[r²SCAN with HSE06 band edges] monoclinic AlNbO4 in No. 12, N dopant on an O site (N(O)), site 4i at 0.27 0 0.17: number of unpaired electrons in the +3 charge state = 0.00, number of unpaired electrons in the +2 charge state = 1, number of unpaired electrons in the +1 charge state = 0.00, number of unpaired electrons in the -1 charge state = 0.00
[r²SCAN with HSE06 band edges] Al2O3 in Pbcn, F on O's site, site 4c at 0 0.95 0.25, in the growth that favours it most (remark: further charges may be stable): formation energy with the Fermi level at midgap = -0.03 eV